Simulation summary

## Ni₄Co₃V₉B₁₈N₁₈Cl₃₂ (No. 156)
r2SCAN+rVV10 results
G: 28 GPa
elastic modulus (E): 73 GPa

## Ga₅Si (No. 2)
r²SCAN results
mean atomic volume: 19.6 A^3/atom

## MnInAl2 (P4/nmm)
r²SCAN results
mass density: 5.07 g/cc
cohesive energy (E_coh): 3.26 eV per atom
DOS at the Fermi level: 0.403 per eV per atom

## Lu4TiN5 (I4/m)
r²SCAN results
mass density: 10.95 g/cc
formation energy with respect to competing phases: 69 meV atom⁻¹
cohesive energy (E_coh): 6.57 eV per atom
DOS at the Fermi level: 0.19 per eV per atom